DFT results

Task: estimate the DFT (PBEsol) result for neutral V<sub>Sc</sub> in C4 Sc2 Ta3 in C2/m (27-atom cell, from the pure elements).
Answer: defect formation enthalpy ΔH<sub>f</sub> 5.2 eV

Q: What does DFT (PBEsol) give for neutral V<sub>Sc</sub> (next to 3 Si and 3 Te) in Sc8 Se1 Si3 Te4 in R-3m (32-atom cell, from the pure elements)?
A: The defect formation enthalpy ΔH<sub>f</sub> is 3.8 eV.

Task: estimate the r²SCAN+SOC result for neutral V<sub>Pd</sub> (next to 10 Ag and 2 Pd) in Ag5 Pd3 in Cmmm (32-atom cell, Ag-rich) (remark: doubtful: it includes the strain energy of another functional's geometry).
Answer: defect formation enthalpy ΔH<sub>f</sub> 0.8 eV

Task: estimate the DFT (r2SCAN) result for a neutral Ga-on-Sn antisite in Y6GaSn2 in P-62m (27-atom cell, from the pure elements).
Answer: defect formation enthalpy ΔH<sub>f</sub> 0.8 eV

Task: estimate the hybrid DFT (HSE06) result for neutral V<sub>Sb</sub> (site 2 of 6) in ordered In<sub>0.125</sub>Ga<sub>0.875</sub>As<sub>0.25</sub>Sb<sub>0.75</sub> in P1 (32-atom cell, from the pure elements) (remark: doubtful: it includes the strain energy of another functional's geometry).
Answer: defect formation enthalpy ΔH<sub>f</sub> 3.5 eV

Task: estimate the DFT (r2SCAN) result for neutral Pd<sub>Al</sub> (next to 6 Al, 2 Pd and 6 Ru) in Al4 Pd1 Ru3 in Pmmm (32-atom cell, from the pure elements).
Answer: defect formation enthalpy ΔH<sub>f</sub> 2.6 eV

Task: estimate the SOGGA result for neutral V<sub>Pt</sub> (site 3 of 3) in La4 Pt3 Zn1 in Pmm2 (32-atom cell, from the pure elements) (remark: doubtful: it includes the strain energy of another functional's geometry).
Answer: defect formation enthalpy ΔH<sub>f</sub> 2.6 eV

Q: What does PET-OMat-S (machine-learned potential) give for neutral V<sub>Sn</sub> in Ni1 Sn1 Zr4 in P4/mcc (24-atom cell, from the pure elements)?
A: The defect formation enthalpy ΔH<sub>f</sub> is 1.9 eV.

Task: estimate the DFT (r2SCAN) result for a neutral S vacancy (next to 3 Mo) in WMo3S4Te4 in Pmm2 (24-atom cell, from the pure elements) (remark: doubtful: it includes the strain energy of another functional's geometry).
Answer: defect formation enthalpy ΔH<sub>f</sub> 3.1 eV

Task: estimate the SCAN+rVV10 result for neutral Ga<sub>Sb</sub> (site 2 of 2) in Ga3 P1 Sb2 in R3 (24-atom cell, from the pure elements) (remark: doubtful: it includes the strain energy of another functional's geometry).
Answer: defect formation enthalpy ΔH<sub>f</sub> 1.3 eV

Task: estimate the DFT (PBEsol) result for a neutral H interstitial in La4Ag2O in I4/mmm (35-atom cell, from the pure elements).
Answer: defect formation enthalpy ΔH<sub>f</sub> -0.7 eV

Q: What does hybrid DFT (HSE06) give for neutral V<sub>S</sub> (site 2 of 3) in ordered PbCdS<sub>1.5</sub>Te<sub>0.5</sub> in P1 (32-atom cell, from the pure elements) (remark: doubtful: it includes the strain energy of another functional's geometry)?
A: The defect formation enthalpy ΔH<sub>f</sub> is 2.1 eV.

Task: estimate the r²SCAN+SOC result for neutral Mg<sub>i</sub> in Cd5 Mg1 S2 Te4 in Cm (24-atom cell, from the pure elements) (remark: doubtful: it includes the strain energy of another functional's geometry).
Answer: defect formation enthalpy ΔH<sub>f</sub> 0.8 eV

Q: What does BLYP give for neutral C<sub>i</sub> in Ba2 P1 Pd6 Si1 in R-3m (30-atom cell, from the pure elements) (remark: doubtful: it includes the strain energy of another functional's geometry)?
A: The defect formation enthalpy ΔH<sub>f</sub> is 2.3 eV.

Task: estimate the vdW-DF-cx result for neutral Pt<sub>Sn</sub> in Pt1 Sn1 Ta6 in Pm-3 (32-atom cell, from the pure elements) (remark: doubtful: it includes the strain energy of another functional's geometry).
Answer: defect formation enthalpy ΔH<sub>f</sub> -1.9 eV

Task: estimate the r²SCAN+D3(BJ)-ATM result for neutral V<sub>Bi</sub> in Bi2 Mg1 Te4 in R-3m (28-atom cell, from the pure elements) (remark: doubtful: it includes the strain energy of another functional's geometry).
Answer: defect formation enthalpy ΔH<sub>f</sub> 3.0 eV

Q: What does DFT (r2SCAN) give for neutral V<sub>Fe</sub> in Ba3 Fe2 O9 Ru1 in P-3m1 (30-atom cell, from the pure elements) (remark: doubtful)?
A: The defect formation enthalpy ΔH<sub>f</sub> is 4.4 eV.

Task: estimate the PET-MAD-S 1.6 (machine-learned potential) result for neutral Zr<sub>Ru</sub> in Au2 Ru1 Zr1 in P4/mmm (32-atom cell, from the pure elements).
Answer: defect formation enthalpy ΔH<sub>f</sub> 0.4 eV

Task: estimate the MACE-MPA-0 (machine-learned potential) result for neutral V<sub>Ga</sub> (site 3 of 3) in Al2 As3 Ga3 N2 in Cm (40-atom cell, from the pure elements) (remark: doubtful: it relaxed to a cell whose proportions differ from the given one's by over 8%).
Answer: defect formation enthalpy ΔH<sub>f</sub> 1.4 eV

Task: estimate the PET-MAD-S 1.6 (machine-learned potential) result for neutral Ge<sub>Si</sub> (site 3 of 7) in C3 Ge4 Si7 in Cm (42-atom cell, from the pure elements).
Answer: defect formation enthalpy ΔH<sub>f</sub> 0.3 eV

Q: What does DFT (r2SCAN) give for a neutral Ti vacancy in Ti2MoCu in Fm-3m (32-atom cell, from the pure elements)?
A: The defect formation enthalpy ΔH<sub>f</sub> is 3.1 eV.

Q: What does DFT (r2SCAN) give for neutral V<sub>Co</sub> (site 2 of 2) in Co2 Ni1 Pd1 in I-4m2 (32-atom cell, from the pure elements)?
A: The defect formation enthalpy ΔH<sub>f</sub> is 1.7 eV.

Task: estimate the LAK result for a neutral H interstitial in Ca2SnS4 in Pbam (28-atom cell, from the pure elements) (remark: doubtful: it includes the strain energy of another functional's geometry).
Answer: defect formation enthalpy ΔH<sub>f</sub> 0.9 eV

Q: What does hybrid DFT (HSE06) give for neutral V<sub>Sr</sub> (next to 3 Ca, 12 Rh and 1 Sr) in ordered Sr<sub>0.75</sub>Ca<sub>0.25</sub>Rh<sub>2</sub> in Cm (36-atom cell, from the pure elements) (remark: doubtful: it includes the strain energy of another functional's geometry)?
A: The defect formation enthalpy ΔH<sub>f</sub> is 3.0 eV.